1. LaFe₃Si₂ [P6/mmm, no. 191], -1.2% (0001) biaxial strain: rSCAN DOS within ~0.4 eV of EF 0.614 states/eV per atom, largest single-site spin moment (m_max) 2.304 μ_B, average in-plane normal stress (+ tensile, − compressive) -2.538 GPa
2. MoCrGe₂S₂ [P2/m, no. 10], -1.5% (001) biaxial strain: GGA-PBEsol DOS within ~0.4 eV of EF 0.609 states/eV per atom, largest single-site spin moment (m_max) 1.299 μ_B, strain energy per atom 3.023 meV/atom, average in-plane normal stress (+ tensile, − compressive) -1.989 GPa
3. B₂NAs [Pm, no. 6], +3% [001]/[010] shear strain: optB88-vdW DOS within ~0.4 eV of EF 0.112 states/eV per atom
4. PdPt₂Se₃ [Cmc2₁, no. 36], same cell size and shape as PdPt₂Te₃: GGA-PBE DOS within ~0.4 eV of EF 0.626 states/eV per atom
5. KCu₄In₆ [P6̄m2, no. 187]: GGA-PBEsol (remark: doubtful) DOS within ~0.4 eV of EF 0.331 states/eV per atom
6. RuCo₂PdSi₈ [Pmmm, no. 47], under 8 GPa pressure: r2SCAN meta-GGA DOS within ~0.4 eV of EF 0.261 states/eV per atom
7. Sb3B5N8 [P3m1]: r2SCAN meta-GGA DOS within ~0.4 eV of EF 0.081 states/eV per atom
8. HfNb₂TiO₈ [Pm, no. 6], under 8 GPa pressure: GGA-PBEsol DOS within ~0.4 eV of EF 0.435 states/eV per atom
9. NbMnC [Pnc2], +3.6% uniaxial strain along [001], other dimensions held: GGA-PBEsol DOS within ~0.4 eV of EF 0.649 states/eV per atom, spin polarization P close to the Fermi level 16.44 %, largest single-site spin moment (m_max) 1.795 μ_B, strain energy per atom 12.59 meV/atom, tension-positive uniaxial stress 10.23 GPa
10. HfVN₂ [P4/mmm, no. 123], ferromagnetically ordered: GGA-PBEsol DOS within ~0.4 eV of EF 0.707 states/eV per atom, spin polarization P close to the Fermi level 29.83 %, largest single-site spin moment (m_max) 0.764 μ_B
11. HfWTi₂O₈ [Cm, no. 8], +4.5% strain along [010], no Poisson relaxation: GGA-PBE DOS within ~0.4 eV of EF 0.344 states/eV per atom
12. MnOsPtGa [R3m, no. 160], +4.5% strain along [0001], no Poisson relaxation: GGA-PBE DOS within ~0.4 eV of EF 0.610 states/eV per atom, largest single-site spin moment (m_max) 3.510 μ_B, strain energy per atom 27.46 meV/atom, tension-positive uniaxial stress 12.83 GPa
13. Si₃Ge₈C [Pm, no. 6]: PBE+D3 DOS within ~0.4 eV of EF 0.092 states/eV per atom
14. Sn2TeSe [Pmc21], on the lattice of Ge2TeSe: r2SCAN+rVV10 DOS within ~0.4 eV of EF 0.099 states/eV per atom
15. Pd₂CuIn [P3m1, no. 156], same cell size and shape as Ag₂CuIn: BLYP (remark: doubtful) DOS within ~0.4 eV of EF 0.709 states/eV per atom
16. WMoTe4 [P21/m], +3.6% uniaxial strain along [100]: PBE+D3(BJ) (remark: doubtful: the average over energy may be far from the value at the Fermi level itself, and can even change the other way) DOS within ~0.4 eV of EF 0.377 states/eV per atom